1. monoclinic ferrocene (C10H10Fe), at 2 GPa: r²SCAN+D3(BJ) CBM effective mass 4.39 mₑ